Sc2V3Si4(001) slab in P41212, V-terminated, with Sc beneath and, on the other side, Sc-terminated, with 2 Si beneath by r²SCAN → surface energy γ̄ (mean of top and bottom surfaces) 2.30 J/m², half the trace of the mean surface stress tensor (tensile positive) 1.1 N/m
La21Mn8Sn7C12(111) slab in Fm-3m, La-terminated, with Mn beneath and, on the other side, Mn-terminated, with 3 C beneath by r²SCAN → surface energy γ̄ (mean of top and bottom surfaces) 0.91 J/m², half the trace of the mean surface stress tensor (tensile positive) 1.1 N/m
perovskite CaTiO3(010) slab in Pnma, CaO-terminated, with O beneath and, on the other side, O-terminated, with Ti beneath by r²SCAN → surface energy γ̄ (mean of top and bottom surfaces) 1.28 J/m², occupied surface-state level above the bulk VBM 1.05 eV, half the trace of the mean surface stress tensor (tensile positive) 0.5 N/m
Y3Mg3PdGa2(0001) slab in P-62m, Mg3Ga2-terminated, with Y3Pd beneath and, on the other side, Y3Pd-terminated, with Mg3Ga2 beneath by r²SCAN → surface energy γ̄ (mean of top and bottom surfaces) 1.32 J/m², half the trace of the mean surface stress tensor (tensile positive) 0.0 N/m